Simulation summary

MoLuN₃ (R3c) by DFT-PBEsol -> conduction-band effective mass 0.53 m0
AuAgN₂O₆ (P2) by mBJ (remark: doubtful) -> conduction-band effective mass 2.92 m0
ordered Ga₂S₂Te₀.₇₅Se₀.₂₅ (Pmm2) by DFT-PBEsol -> conduction-band effective mass 0.42 m0
ordered WS₁.₅Te₀.₅ (C2/m), 2D form, 1 layer by rVV10 -> conduction-band effective mass 0.46 m0
ordered In₀.₇₅Ga₀.₂₅SeTe (P1) by DFT-r2SCAN -> conduction-band effective mass 0.22 m0
wolframite-type magnesium molybdate by DFT-HSE06 -> conduction-band effective mass 1.70 m0
SnPbSTe (Cm) by DFT (LDA) -> conduction-band effective mass 0.32 m0
ZnCu₂Br₄ (P4̄2m) by DFT-r2SCAN -> conduction-band effective mass 0.27 m0
MgK₂GeS₄ (I4̄2m) by DFT-PBEsol -> conduction-band effective mass 0.66 m0
CdAl4P4S (Cm) by PBEsol+D3(BJ) (remark: doubtful) -> conduction-band effective mass 0.35 m0
AgCuK₄Cs₆Sb₄ (P2/m) by DFT-r2SCAN -> conduction-band effective mass 0.22 m0
ScBi₃O₆ (R3̄) by DFT-r2SCAN -> conduction-band effective mass 1.17 m0
4H-AgI (P63mc), sheet, 4 layers by DFT-r2SCAN -> conduction-band effective mass 0.28 m0
ZrAg₂K₂Te₄ (C222) by SCAN+rVV10 -> conduction-band effective mass 0.56 m0
HgKS (C2/m) by DFT-r2SCAN -> conduction-band effective mass 0.37 m0
Bi₂CaO₄ (Fdd2) by DFT-HSE06 -> conduction-band effective mass 0.47 m0